| Crystal | Space group | Case | Method | Remark | Result |
|---|---|---|---|---|---|
| VGaF3 | Pm-3m, no. 221 | (001) in-plane biaxial strain of +1% | PBEsol+U | - | largest spin moment on one atom 2.735 μB |
| K2HfTaO6 | P4/mmm | - | DFT-PBEsol | - | volume 13 Å³/atom |
| NaCuI6 | P-1, no. 2 | - | PBEsol+DMFT | - | largest lasting moment of a d shell in the paramagnet 0.000 μB; largest instantaneous moment of a d shell 0.337 μB |
| Ti3Ni4Ge2Si2 | Immm, no. 71 | - | SevenNet-0 (machine-learned potential) | - | bulk modulus 150 GPa |
| BiSeI | P2_1/m, no. 11 | - | r²SCAN+D3(BJ) | - | mean electron effective mass 0.25 m_e |
| Fe3GeN | Cmcm | - | DFT-PBEsol | doubtful | formation energy -0.2 eV/atom |
| VRe8 | I4/mmm, no. 139 | - | hybrid DFT (HSE06) | - | formation energy 0.1 eV/atom |
| Au4Ga3Bi3 | P3m1 | -0.5% biaxial strain in the (0001) plane | hybrid DFT (HSE06) | - | density of states within about 0.2 eV of the Fermi level 0.342 states/eV per atom; energy relative to the unstrained cell 0.304 meV/atom; mean in-plane stress, positive in tension -0.487 GPa |
| Ti2Si3C5 | I-4m2, no. 119 | with the lattice vectors of Hf2Si3C5 | DFT (r2SCAN) | - | mean distance to the nearest neighbour 1.987 Å; mean distance from the Ti site to its 4 nearest neighbours 2.076 Å |
| MgCoGe | P4/nmm, no. 129 | - | RPA@r²SCAN | doubtful: it includes the strain energy of another functional's geometry | formation energy -0.3 eV/atom |
| BaCu2Al | R-3m, no. 166 | - | SevenNet-l3i5 (machine-learned potential) | - | bulk modulus 50 GPa |
| ordered CdSe0.75Te0.25 | - | two-dimensional crystal | hybrid DFT (HSE06) | - | theoretical smallest direct gap 0.514 eV |
| Hf4GaGeB2 | P-6m2 | - | rSCAN | doubtful: it includes the strain energy of another functional's geometry | formation energy -0.6 eV/atom |
| Cd2Ga2O5 | R3m, no. 160 | shear strain of +5.4% between the [0001] and [11-20] directions | DFT (r2SCAN) | - | theoretical band gap 0.3 eV |
| ScTiNi | P-62m, no. 189 | - | PET-OMat-S (machine-learned potential) | - | elastic constant C44 55.48 GPa; Poisson's ratio (Hill average) 0.371; longitudinal speed of sound in a polycrystal 5.351 km/s; transverse speed of sound in a polycrystal 2.421 km/s; elastic Debye temperature 316.5 K |
| ordered Hf0.5Ti1.5CN | Pmmm, no. 47 | (001) in-plane biaxial strain of +1% | MACE-MPA-0 (machine-learned potential) | - | energy relative to the unstrained cell 3.838 meV/atom; mean in-plane stress, positive in tension 5.750 GPa |
| Al5SeS4 | Immm | - | DFT (r2SCAN) | - | density of states within about 0.2 eV of the Fermi level 0.396 states/eV per atom |
| Gd2CN2O2 | P-3m1, no. 164 | (0001) in-plane biaxial strain of +0.75% | DFT (r2SCAN) | - | net magnetic moment 2.0 μB/atom |
| Na2CdSiSe3Te | Cm, no. 8 | external pressure of 0.5 GPa | hybrid DFT (HSE06) | - | theoretical band gap 1.9 eV |
| Sr3NiO4 | Pm-3m, no. 221 | - | DFT (r2SCAN) | not the ground state | volume 15 Å³/atom |
| rhombohedral BiFeO3 | - | - | PBEsol+DMFT | - | theoretical band gap 3.0 eV |
| HfMn2Ni9 | P4/mmm | +0.75% uniaxial strain along [100] | DFT-PBEsol | - | density of states within about 0.4 eV of the Fermi level 0.955 states/eV per atom; spin polarisation near the Fermi level 15.82 %; largest spin moment on one atom 3.167 μB; energy relative to the unstrained cell 0.340 meV/atom; uniaxial stress, positive in tension 1.301 GPa |
| PdRu5Ge3 | Amm2, no. 38 | - | DFT-PBEsol | - | volume 14 Å³/atom |
| Ag5Au3 | P2/m, no. 10 | - | r²SCAN+rVV10 | - | formation energy -0.1 eV/atom |